compound, symmetry, system, functional, remark, result
Si2H2Cl4, P21/c, +1.5% uniaxial strain along [001], rVV10, doubtful, reciprocal of the direction-averaged inverse hole effective mass 2.660 mₑ
AgGaP2Se6, P-31c, -1% biaxial strain in the (0001) plane, rev-vdW-DF2, doubtful, reciprocal of the direction-averaged inverse hole effective mass 0.965 mₑ
cubic K₂CaPbI₆, "Fm-3m, No. 225", at the lattice parameters of K₂CaPbBr₆, PBEsol+D3(BJ), -, reciprocal of the direction-averaged inverse hole effective mass 0.860 mₑ
rhombohedral SnSiO₃, "R3m, No. 160", -, r²SCAN, -, reciprocal of the direction-averaged inverse hole effective mass 0.483 mₑ; frequency of the highest optical mode at Γ in the computed cell 805.4 cm-1
monoclinic AgCd₂AlSe₄, "Cm, No. 8", -, r²SCAN, doubtful, reciprocal of the direction-averaged inverse hole effective mass 0.395 mₑ
monoclinic Ag₂ZnSiSe₂Te₂, "C2, No. 5", -1% uniaxial deformation along [100], r²SCAN, doubtful, reciprocal of the direction-averaged inverse hole effective mass 0.279 mₑ
CdI2-type SiS2, P-3m1, at 2 GPa, rev-vdW-DF2, -, reciprocal of the direction-averaged inverse hole effective mass 0.537 mₑ
triclinic Cu₂InAlS₂Se₂, "P1, No. 1", pressurized to 1.5 GPa, r²SCAN, -, reciprocal of the direction-averaged inverse hole effective mass 0.506 mₑ
monoclinic CdN₆, "P2₁/c, No. 14", -, rev-vdW-DF2, -, reciprocal of the direction-averaged inverse hole effective mass 1.746 mₑ
Al2S3, I41md, -, r²SCAN, -, reciprocal of the direction-averaged inverse hole effective mass 0.866 mₑ; polycrystalline shear modulus in the Voigt-Reuss-Hill approximation 22.26 GPa; polycrystalline Young's modulus (Hill) 55.06 GPa; elastic constant C11 88.26 GPa; elastic constant C12 12.25 GPa
orthorhombic Cd₆SSe₂Te₃, "Pmm2, No. 25", -, DFT-LDA, -, reciprocal of the direction-averaged inverse hole effective mass 0.110 mₑ
tetragonal BaCaSn₂O₆, "P4/mmm, No. 123", -, DFT-LDA, doubtful, reciprocal of the direction-averaged inverse hole effective mass 1.803 mₑ
anticotunnite dilithium oxide, -, pressurized to 16 GPa, LAK, -, reciprocal of the direction-averaged inverse hole effective mass 1.551 mₑ
scheelite-type potassium tetraoxotechnetate(VII), "I4₁/a, No. 88", "(001) plane strained biaxially by +1.6%, remaining dimensions unchanged", GGA-PBEsol, doubtful, reciprocal of the direction-averaged inverse hole effective mass 5.692 mₑ
BeTe, P-3m1, -, rev-vdW-DF2, -, reciprocal of the direction-averaged inverse hole effective mass 0.357 mₑ
triclinic C₁₈H₁₈Br₂N₂O₂, "P-1, No. 2", pressurized to 1 GPa, r2SCAN+D3(BJ)-ATM, -, reciprocal of the direction-averaged inverse hole effective mass 2.787 mₑ
orthorhombic GaAlPSb, "Pmc2₁, No. 26", -, GGA-PBEsol, doubtful: the gap is so narrow that the bands may be inverted, reciprocal of the direction-averaged inverse hole effective mass 0.180 mₑ
tetragonal Li₂BaNb₂O₇, "I4/mmm, No. 139", at the lattice parameters of Li₂SrNb₂O₇, TASK, -, reciprocal of the direction-averaged inverse hole effective mass 1.550 mₑ
SiBr4, I-43m, at 2 GPa, TASK, -, reciprocal of the direction-averaged inverse hole effective mass 1.263 mₑ
La4PdO7, C2/m, -3% uniaxial strain along [100], GGA-PBEsol, doubtful: the gap is so narrow that the bands may be inverted, reciprocal of the direction-averaged inverse hole effective mass 1.945 mₑ
BeCdHgSe3, P3m1, -0.5% biaxial strain in the (0001) plane, r²SCAN, -, reciprocal of the direction-averaged inverse hole effective mass 0.218 mₑ; strain energy 0.390 meV per atom; half-trace of the in-plane stress tensor (compression negative) -0.420 GPa
monoclinic MgPb₂I₆, "C2/m, No. 12", -, rev-vdW-DF2, doubtful, reciprocal of the direction-averaged inverse hole effective mass 1.234 mₑ
Kr, P63/mmc, +1% uniaxial strain along [1-100], r²SCAN, doubtful, reciprocal of the direction-averaged inverse hole effective mass 3.208 mₑ
rhombohedral NaLaIn₂I₆, "R3, No. 146", -4.5% uniaxial deformation along [0001], AM05, -, reciprocal of the direction-averaged inverse hole effective mass 1.611 mₑ
tetragonal PbTaNO₂, "P4mm, No. 99", -, GGA-PBEsol, -, reciprocal of the direction-averaged inverse hole effective mass 0.325 mₑ
C6H2B2Cl2Te4, P-1, at 2 GPa, optB88-vdW, -, reciprocal of the direction-averaged inverse hole effective mass 1.075 mₑ
monoclinic C₈H₁₈N₂O₄, "C2/m, No. 12", pressurized to 1 GPa, r2SCAN+D3(BJ), doubtful, reciprocal of the direction-averaged inverse hole effective mass 3.660 mₑ
CdTiN2, Pna21, on the lattice of ZnTiN2, r²SCAN, -, reciprocal of the direction-averaged inverse hole effective mass 1.308 mₑ
Y2SiCrO8, I-4, on the lattice of Y2SiMoO8, GGA-PBEsol, doubtful, reciprocal of the direction-averaged inverse hole effective mass 4.029 mₑ
Ca2OS, Pmmn, -, r²SCAN, -, reciprocal of the direction-averaged inverse hole effective mass 0.573 mₑ
BiSbTe₃, -, "two-dimensional structure, +1% uniaxial strain along the shortest lattice vector", GGA-PBEsol, -, reciprocal of the direction-averaged inverse hole effective mass 0.461 mₑ; strain energy 0.487 meV per atom; uniaxial stress (tension positive) 0.556 N/m
SrSiCl6, Fm-3m, -, GGA-PBEsol, doubtful, reciprocal of the direction-averaged inverse hole effective mass 2.082 mₑ